First-principles data

CoAg$_2$Al$_3$ intermetallic (P3m1), neutral antisite cobalt on the silver sublattice (next to 6 Ag, 3 Al and 3 Co), 24-atom cell, from the pure elements
functional: SevenNet-l3i5 (machine-learned potential)
formation energy E$_f$: -0.43 eV